Computed values

At the HISS level, monoclinic Al3PAs2(100) (C2, monoclinic) (11.9 Å thick film) shows an electron affinity of 4.19 eV.

According to HSEsol, a sheet of rhombohedral InGeTe3 (R-3, rhombohedral) (number of layers: 2) has an electron affinity of 4.33 eV.

At the rVV10 level, a sheet of BiTe2Br4 (P-1) (1 layer) shows an electron affinity of 5.68 eV.

At the AM05 level, rhombohedral Zn3Hg2Se3Te2(11-20) (R3m, rhombohedral) (6.3 Å thick film) shows an electron affinity of 3.65 eV.

At the r2SCAN+D3(BJ) level, a sheet of rhombohedral lithium hafnium chloride (R-3, rhombohedral) (thickness 1 layer) shows an electron affinity of 3.75 eV.

At the vdW-DF-C09 level, trigonal Ag2SrTe2(11-20) (P-3m1, trigonal) (9.3 Å thick film) shows an electron affinity of 3.05 eV.

At the PBEsol level, the (10-10) surface of Na3Ba3PBi2 (P-62m) (21.7 Å film) shows an electron affinity of 2.65 eV.

At the MS0 level, orthorhombic PdRb2O2(010) (Immm, orthorhombic) (6.1 Å thick film) shows an electron affinity of 0.62 eV.

According to HSEsol, orthorhombic AgScTe2O8(010) (Cmmm, orthorhombic) (10.7 Å thick film) has an electron affinity of 5.67 eV.

According to SOGGA, tetragonal Al2GeSe(110) (I-42d, tetragonal) (8.1 Å thick film) has an electron affinity of 4.17 eV.

According to HSEsol, trigonal IrCuK2H6(11-20) (P-3m1, trigonal) (11.3 Å thick film) has an electron affinity of 1.57 eV.

According to WC, tetragonal AgCsCl2(100) (P4/nmm, tetragonal) (5.0 Å thick film) has an electron affinity of 2.94 eV.

According to MS-B86bl, a (111) film of Sr2Rh (about 8 Å thick, with Na for the outermost Sr) has an electron affinity of 2.29 eV.

According to vdW-DF3-opt2, a (11-20) film of ScTlGeCl6 (about 10 Å thick (on the ordered crystal's own axes), with I for the outermost Cl) has an electron affinity of 3.90 eV.

At the r²SCAN level, trigonal SrRa2Po3(10-10) (P-3m1, trigonal) (4.4 Å thick film) shows an electron affinity of 3.93 eV.

At the HSE12s level, trigonal AgLuTe2(11-20) (P-3m1, trigonal) (10.6 Å thick film) shows an electron affinity of 3.94 eV.

At the r²SCAN level, trigonal ThFr2I6(10-10) (P-3m1, trigonal) (14.5 Å thick film) shows an electron affinity of 2.32 eV.

At the HSE03 level, a sheet of MnTeMoO6 shows an electron affinity of 4.69 eV.

At the PBEsol level, the (100) surface of Nb3AsP2 (Fdd2) (3.6 Å film) shows an electron affinity of 4.40 eV.

According to r2SCAN+rVV10, hexagonal magnesium cyanamide(11-20) (P63/mmc, hexagonal) (4.9 Å thick film) has an electron affinity of 1.92 eV.

At the HSE06 level, orthorhombic SnPb2SSe2(100) (Imm2, orthorhombic) (4.2 Å thick film) shows an electron affinity of 3.08 eV.

According to sX-LDA, the (001) surface of CaTl2Br4 (C2/m) (15.8 Å film) has an electron affinity of 2.78 eV.

According to HISS, a sheet of ilmenite-type SnTiO3 (R-3) (2 layers) has an electron affinity of 2.89 eV.

At the TASK level, a sheet of UO2Br (Cmcm) (1 layer) shows an electron affinity of 6.00 eV.

At the HSE06 level, the (11-20) surface of Sc2SiS (R-3m) (3.7 Å film) (remark: doubtful: this k-mesh is coarse for a metal) shows an electron affinity of 3.72 eV.

At the LDA level, tetragonal Mg5S4Se(100) (I4/mmm, tetragonal) (3.7 Å thick film) shows an electron affinity of 3.63 eV.

At the HISS level, cubic TlFrCl3(110) (Fm-3m, cubic) (15.6 Å thick film) shows an electron affinity of 4.45 eV.

At the HSE06 level, orthorhombic TaCa3N3(001) (Cmcm, orthorhombic) (12.7 Å thick film) shows an electron affinity of 2.67 eV.

At the PBEsol level, rhombohedral Al3InAs2Sb2(11-20) (R3m, rhombohedral) (6.4 Å thick film) shows an electron affinity of 4.91 eV.

According to PBEsol, the (010) surface of Zn5SSe2Te2 (Cm) (8.2 Å film) has an electron affinity of 3.58 eV.

At the PBEsol level, the (001) surface of Sr2TaN3 (C2/c) (12.5 Å film) shows an electron affinity of 2.24 eV.

According to HSE06, monoclinic AuBaSbTe3(010) (P21/m, monoclinic) (6.7 Å thick film) has an electron affinity of 3.47 eV.